First-principles data

Task: estimate the r2SCAN+rVV10 result for BiNiSe (space group Pmn2$_1$, #31).
Answer: E$_f$ -0.27 eV/atom

Task: estimate the r²SCAN result for Ag$_2$AlBSe$_4$ (space group I$\bar{4}$, #82).
Answer: E$_f$ -0.43 eV/atom

Q: What does r²SCAN give for Li$_3$Sr$_3$Nd$_3$Mg$_{17}$Zn$_3$ (space group R3m, #160)?
A: The E$_f$ is -0.11 eV/atom.

Q: What does r²SCAN give for Pd$_3$Cu$_{19}$Ag$_2$Au$_{12}$ (space group C2/m, #12)?
A: The E$_f$ is -0.06 eV/atom.

Q: What does HSE06+D3 give for P$_2$O$_3$ (space group P$\bar{1}$, #2)?
A: The E$_f$ is -1.70 eV/atom.
Experimentally, P4O6 (P21/m) has a formation enthalpy of -1640.1 kJ/mol (298 K).

Q: What does r²SCAN give for Na$_2$Mg$_5$HfTa$_4$Ru$_4$ (space group P4mm, #99)?
A: The E$_f$ is -0.26 eV/atom.

Q: What does r²SCAN give for Cu$_5$Be$_{10}$Co$_3$Ga$_2$O$_{10}$ (space group P3m1, #156)?
A: The E$_f$ is -1.89 eV/atom.

Q: What does HSE06 give for CaGa$_{12}$O$_{19}$ (space group P6$_3$mc, #186)?
A: The E$_f$ is -2.01 eV/atom.

Task: estimate the r²SCAN result for WN$_2$ (space group Fd$\bar{3}$m, #227).
Answer: E$_f$ -0.30 eV/atom

Q: What does r²SCAN give for NaFe$_2$Ni (space group Cmcm, #63)?
A: The E$_f$ is 0.46 eV/atom.

Task: estimate the r2SCAN+rVV10 result for SrAg$_2$Si$_2$ (space group I4/mmm, #139).
Answer: E$_f$ -0.32 eV/atom

Task: estimate the r²SCAN result for LiAlHf$_2$N$_4$ (space group Pc, #7).
Answer: E$_f$ -1.59 eV/atom

Q: What does r2SCAN+U give for SrCa$_3$Mn$_8$O$_{16}$ (space group Pm, #6)?
A: The E$_f$ is -2.45 eV/atom.

Task: estimate the r²SCAN result for Ba$_4$Be$_4$Ge$_{19}$ (space group I$\bar{4}$3m, #217).
Answer: E$_f$ -0.28 eV/atom

Q: What does r²SCAN give for cubic BaNbF₇ (space group Pa-3, no. 205)?
A: The E$_f$ is -3.75 eV/atom.

Task: estimate the r2SCAN+rVV10 result for CsKZnBe2Te4 (space group C2/m).
Answer: E$_f$ -0.76 eV/atom